First-principles data

Nb8Te3Se (No. 107) by HISS -> N(E) within ~0.4 eV of EF 0.485 states/eV per atom
Sc2MnNiAu8 (No. 139) by v2-sregTM -> N(E) within ~0.4 eV of EF 0.515 states/eV per atom, degree of spin polarisation around EF -14.90 %, largest single-site spin moment (m_max) 3.982 Bohr magnetons
Ba3CaMg2 (No. 123) by HISS -> N(E) within ~0.4 eV of EF 0.941 states/eV per atom
Mg6NiPtPd4 (I4/mmm), -1.6% uniaxial strain along [001] by rMS-RPBEl -> N(E) within ~0.4 eV of EF 0.314 states/eV per atom
Ba2Zn2SiPb (No. 38) by r2SCAN+rVV10 -> N(E) within ~0.4 eV of EF 0.338 states/eV per atom
V5Cu (No. 10) by GGA-PBEsol -> N(E) within ~0.4 eV of EF 1.185 states/eV per atom, maximum phonon frequency at Γ (simulation cell) 295.5 1/cm
YRu6P4 (No. 187) by MS-B86bl -> N(E) within ~0.4 eV of EF 0.436 states/eV per atom
V3Zn6Al2Ga (No. 12) by optB86b-vdW -> N(E) within ~0.4 eV of EF 0.403 states/eV per atom
MgRuO4Cl (No. 12) by rev-vdW-DF2 -> N(E) within ~0.4 eV of EF 0.502 states/eV per atom, degree of spin polarisation around EF 41.94 %, largest single-site spin moment (m_max) 0.497 Bohr magnetons
W3S8O (No. 65) by vdW-DF-cx -> N(E) within ~0.4 eV of EF 0.541 states/eV per atom
RuSn2 (No. 140) by HSE06 -> N(E) within ~0.4 eV of EF 0.439 states/eV per atom, maximum phonon frequency at Γ (simulation cell) 240.3 1/cm
RuIrO4 (No. 65) by GGA-PBEsol -> N(E) within ~0.4 eV of EF 0.493 states/eV per atom
InMnSn (No. 129) by HSE06 -> N(E) within ~0.4 eV of EF 0.282 states/eV per atom, degree of spin polarisation around EF -9.71 %, largest single-site spin moment (m_max) 4.342 Bohr magnetons
Cd4Te3O (No. 215) by GGA-PBEsol -> N(E) within ~0.4 eV of EF 0.334 states/eV per atom, Hill shear modulus 9.78 GPa, Young's modulus (Voigt–Reuss–Hill average) 27.58 GPa, maximum phonon frequency at Γ (simulation cell) 329.1 1/cm, alloy formation enthalpy from the F-43m parent compounds CdTe and CdO 112.1 meV atom⁻¹, Poisson's ratio from the Hill-averaged bulk and shear moduli 0.410
Mo2RuRh3Si2 (No. 107) by r²SCAN -> N(E) within ~0.4 eV of EF 0.472 states/eV per atom, maximum phonon frequency at Γ (simulation cell) 391.7 1/cm
SrNbO3 (No. 74) by GGA-PBEsol -> N(E) within ~0.4 eV of EF 0.255 states/eV per atom
InCrO2 (No. 166) by r2SCAN+rVV10 -> N(E) within ~0.4 eV of EF 0.071 states/eV per atom, degree of spin polarisation around EF 8.83 %, largest single-site spin moment (m_max) 2.593 Bohr magnetons
In4NAs3 (No. 25) by LDA -> N(E) within ~0.4 eV of EF 0.080 states/eV per atom
Sn5MgS4Te2 (P3m1), on the lattice of Cd5MgS4Te2 by HSE06 -> N(E) within ~0.4 eV of EF 0.300 states/eV per atom
Sc2Li (No. 11) by GGA-PBEsol -> N(E) within ~0.4 eV of EF 1.343 states/eV per atom, maximum phonon frequency at Γ (simulation cell) 333.4 1/cm
Hf3ZrV4Ge4 (No. 107) by AM05 -> N(E) within ~0.4 eV of EF 0.478 states/eV per atom
CdPbGe2P4 (I-4) by r²SCAN -> N(E) within ~0.4 eV of EF 0.139 states/eV per atom, maximum phonon frequency at Γ (simulation cell) 368.7 1/cm
IrRhPt4Al6 (No. 139) by HSE06 -> N(E) within ~0.4 eV of EF 0.239 states/eV per atom, Hill shear modulus 71.05 GPa, Young's modulus (Voigt–Reuss–Hill average) 189.1 GPa, single-crystal elastic constant C11 292.2 GPa, single-crystal elastic constant C12 130.2 GPa, single-crystal elastic constant C13 160.3 GPa
TiMo2AlC2 (No. 194) by HSE06 -> N(E) within ~0.4 eV of EF 0.347 states/eV per atom